transition-state theory on r²SCAN+rVV10 predicts that Mn adatom on monolayer WSe2, biaxial tensile strain ε = 3%, single-adatom limit (remark: this method missed its lab check on barriers; may depend on the cell and k-mesh) has a single-path hopping rate in the most favourable direction at 25 °C of 2.2e+07 s⁻¹, a single-path hopping rate in the most favourable direction at 100 °C of 2.5e+08 s⁻¹, a single-path hopping rate in the most favourable direction at 250 °C of 3.9e+09 s⁻¹ and a single-path hopping rate in the most favourable direction at 400 °C of 1.8e+10 s⁻¹. transition-state theory on r²SCAN+rVV10 with PBEsol's prefactor predicts that the Cu adatom on pseudomorphic 2 ML Ti/Ta(110) (remark: not checked against measurements; the added element's arrangement is assumed) has a single-path hopping rate in the most favourable direction at 25 °C of 1.2e+10 s⁻¹ and a single-path hopping rate in the most favourable direction at 100 °C of 3.2e+10 s⁻¹.